{"formula": "VK3S4", "sg": "I-43m, No. 217", "case": "gap: G0W0", "xc": "the Bethe-Salpeter equation (on r2SCAN's bands, from G0W0's gap)", "calculated photon energy of the first bright exciton (counted from G0W0's gap) [eV]": 2.26}
{"formula": "RbHSO4", "sg": "P1, No. 1", "case": "gap: G0W0", "xc": "the Bethe-Salpeter equation (on r2SCAN's bands, from G0W0's gap)", "calculated photon energy of the first bright exciton (counted from G0W0's gap) [eV]": 8.23}